First-principles data

hexagonal Rb3Bi by r²SCAN+rVV10 → calculated least direct gap 0.27 eV, calculated band gap with spin-orbit coupling 0.00 eV
ordered Rb0.5Na0.5CuF3 (P4/mmm, No. 123) by HSE06 → calculated least direct gap 2.19 eV
Gd4Hf3O12 (P-1, No. 2) by HSE06 → calculated least direct gap 5.87 eV, calculated band gap with spin-orbit coupling 5.79 eV
double perovskite La2MgTiO6 by HSE06 → calculated least direct gap 4.94 eV, calculated band gap with spin-orbit coupling 4.93 eV
TlCrF3 (P4/mbm, No. 127) by r²SCAN+U → calculated least direct gap 1.61 eV, calculated band gap with spin-orbit coupling 1.25 eV
Na2Y(CO3)F3 (Pbca, No. 61) by HSE06 → calculated least direct gap 7.37 eV, calculated band gap with spin-orbit coupling 7.37 eV
LaNb7O19 (P321) by HSE06 → calculated least direct gap 3.79 eV, calculated band gap with spin-orbit coupling 3.56 eV
Sc(NH3)2Cl3 (P-1, No. 2) by HSE06 → calculated least direct gap 5.52 eV, calculated band gap with spin-orbit coupling 5.50 eV
TlPb2Br5 (I4/mcm, No. 140) by HSE06 → calculated least direct gap 3.77 eV, calculated band gap with spin-orbit coupling 3.12 eV, calculated least direct gap with spin-orbit coupling 3.26 eV
RbSnSbTe3 (P2_1/m, No. 11) by HSE06 → calculated least direct gap 1.07 eV, calculated band gap with spin-orbit coupling 0.82 eV, calculated least direct gap with spin-orbit coupling 0.94 eV
KMnCl2F (P4/mmm, No. 123) by HSE06 → calculated least direct gap 5.64 eV
ZrSnSe3S (Pmn2_1, No. 31) by HSE06 → calculated least direct gap 0.94 eV, calculated band gap with spin-orbit coupling 0.39 eV, calculated least direct gap with spin-orbit coupling 0.83 eV